PtCoO2 (R-3m), +3% uniaxial strain along [0001], other dimensions held by DFT-PBEsol -> mean nearest-neighbour distance 1.939 angstrom, minimum distance from Pt to its nearest neighbors 2.041 angstrom, distance from platinum to the furthest atom in its first coordination sphere 2.041 angstrom
GeSb₂Se₄, nanosheet, in-plane εxx = εyy = +1.2% by rev-vdW-DF2 -> mean nearest-neighbour distance 2.795 angstrom, vertical height h between the lowest and highest atoms 10.39 angstrom, minimum distance from Se to its nearest neighbors 2.653 angstrom, distance from selenium to the furthest atom in its first coordination sphere 3.012 angstrom